DFT results

Cu2MnMgP2 [Pmn21, no. 31]; a study of an altermagnet's splitting in HSE06 (with r2SCAN's k-mesh correction); mean altermagnetic splitting in HSE06 0.082 eV